Simulation summary

Formula, Symmetry, measured, Method, Formation enthalpy [eV per atom]
ScPt, Cmcm, "ScPt (phase not stated): formation enthalpy -209.6 kJ/mol (298 K, high temperature calorimetry)", GGA-PBE, -1.2